{"compound": "VNiB3", "space_group": "I41/amd, No. 141", "method": "r2SCAN meta-GGA", "volume [Å³ per atom]": 8}
{"compound": "Tl2TiF6", "space_group": "R-3m, No. 166", "method": "HSE06 hybrid DFT", "magnetic moment [μB per atom]": 0.0}
{"compound": "K3Zn6N5", "space_group": "P63/mmc, No. 194", "method": "r2SCAN+rVV10", "volume [Å³ per atom]": 23}
{"compound": "Li3La4ZnSbO4Te3", "space_group": "Cm", "method": "r2SCAN meta-GGA", "volume [Å³ per atom]": 22}
{"compound": "HfNb4C3NH", "space_group": "Cm, No. 8", "system": "(010) surface", "method": "r2SCAN meta-GGA", "remark": "on (010), N next to Hf, H to C and Hf", "barrier to splitting gaseous NH3 in r2SCAN [eV]": 0.22, "barrier to splitting adsorbed NH3 in r2SCAN [eV]": 1.19, "transition-state energy for splitting NH3 in r2SCAN [eV]": 0.22}
{"compound": "Cu5Si2S7", "space_group": "Cc, No. 9", "method": "r2SCAN meta-GGA", "magnetic moment [μB per atom]": 0.0}
{"compound": "perovskite NaMoO3", "method": "r2SCAN+rVV10", "volume [Å³ per atom]": 11}
{"compound": "NiSeO4", "space_group": "Cmcm, No. 63", "method": "r2SCAN+U", "bulk modulus [GPa]": 83}
{"compound": "Na12Nb4O15(O2)", "space_group": "Cm, No. 8", "system": "(11-2) surface", "method": "r2SCAN meta-GGA", "remark": "may be polar", "surface energy [J/m²]": 0.9}
{"compound": "Hf2PbC MAX phase", "system": "(0001) surface", "method": "r2SCAN meta-GGA", "surface energy [J/m²]": 1.5}
{"compound": "Tm2YSiO5N", "space_group": "Cmc21", "method": "r2SCAN meta-GGA", "bulk modulus [GPa]": 161}
{"compound": "Cd(OH)Cl", "space_group": "P-3m1, No. 164", "method": "r2SCAN+rVV10", "shear modulus [GPa]": 16, "Young's modulus [GPa]": 41}
{"compound": "Ba2CaH6", "space_group": "Cmce, No. 64", "system": "(100) surface", "method": "r2SCAN+rVV10", "surface energy [J/m²]": 0.3}
{"compound": "RuTeSe", "space_group": "P213, No. 198", "system": "(100) surface", "method": "r2SCAN+rVV10", "surface energy [J/m²]": 1.2}
{"compound": "Zr2NbGe2", "space_group": "P4/mbm", "system": "(111) surface", "method": "r2SCAN meta-GGA", "work function [eV]": 4.1}
{"compound": "1T-TiSe2", "method": "r2SCAN+D4", "exfoliation energy [meV/Å²]": 17.6}
{"compound": "Pb7CuTi15NbO40", "space_group": "Cm, No. 8", "method": "r2SCANh", "computed band gap with spin-orbit coupling [eV]": 2.57, "density [g/cm³]": 5.61, "energy above competing phases [meV/atom]": 61}
{"compound": "VCr4", "space_group": "I4/m, No. 87", "method": "r2SCAN meta-GGA", "density [g/cm³]": 6.65, "energy above competing phases [meV/atom]": 22, "cohesive energy [eV/atom]": 3.70, "states at Fermi level [per eV per atom]": 0.50}
{"compound": "K2LaSb4O12Cl", "space_group": "R-3", "method": "r2SCAN+rVV10", "density [g/cm³]": 4.61, "energy above competing phases [meV/atom]": 7, "cohesive energy [eV/atom]": 4.67}
{"compound": "V15IrB16", "space_group": "Pmm2, No. 25", "method": "r2SCAN meta-GGA", "magnetic moment [μB per atom]": 0.0}
{"compound": "Ag8Al", "space_group": "I4/mmm", "system": "(301) surface", "method": "r2SCAN meta-GGA", "adsorption energy of H2O by r2SCAN [eV]": -0.34, "adsorption energy of NH3 by r2SCAN [eV]": -0.65, "adsorption energy of H2O less that of NH3 by r2SCAN [eV]": 0.31}
{"compound": "Sb2AsS2", "space_group": "C2/m, No. 12", "method": "r2SCAN+D4", "formation energy [eV per atom]": -0.2}
{"compound": "CaBe2P2", "space_group": "P-3m1, No. 164", "method": "r2SCAN+rVV10", "bulk modulus [GPa]": 87}
{"compound": "Mg2CdB30C6N24", "space_group": "P-3, No. 147", "method": "r2SCAN meta-GGA", "volume [Å³ per atom]": 10}
{"compound": "Be5CN2", "space_group": "I-4m2, No. 119", "method": "r2SCANh", "magnetic moment [μB per atom]": 0.0}
{"compound": "Ir3O6(O2)", "space_group": "P21/c, No. 14", "system": "(100) surface, slab: large", "method": "RPBE", "adsorption energy of H2O by RPBE [eV]": -0.09}
{"compound": "LuY2BiO7", "space_group": "Cmcm", "method": "r2SCAN meta-GGA", "magnetic moment [μB per atom]": 0.0}
{"compound": "TbEr3Br6", "space_group": "P2/m, No. 10", "method": "r2SCAN+rVV10", "bulk modulus [GPa]": 28}
{"compound": "FeSiTe3", "space_group": "R-3, No. 148", "system": "(0001) surface", "method": "r2SCAN+rVV10", "surface energy [J/m²]": 0.2}
{"compound": "TlBi15O8F32", "space_group": "P1, No. 1", "method": "a fit to the RPA's screening (on r2SCAN's bands)", "inverse range of the screening [Å⁻¹]": 1.34}
{"compound": "Ba3Ru2O6(O2)3", "space_group": "C2/m, No. 12", "method": "r2SCAN meta-GGA", "volume [Å³ per atom]": 18}
{"compound": "Mg2SiSe4", "space_group": "Pnma", "method": "r2SCAN+rVV10", "magnetic moment [μB per atom]": 0.0}